Simulation summary

When Cd on Si's site in α-quartz SiO2 (P3221) (charge +2, spin 2, about C2 symmetry, nucleus: O with 2 Si at 1.59 to 1.63 Å, 2.49 Å from the atom with the most spin, mean of 2 alike) is calculated with HSE (remark: a lower, rearranged state exists; the ground state is unsure), the principal ¹⁷O hyperfine value (smallest in size) is 0.98 MHz, the principal ¹⁷O hyperfine value (middle in size) is 1.02 MHz, the principal ¹⁷O hyperfine value (largest in size) is -8.31 MHz and the core-polarization part of the isotropic ¹⁷O hyperfine coupling is 2.50 MHz.